1. AlS (P63/mmc): DFT-r2SCAN shear modulus 16 GPa, Young's modulus 40 GPa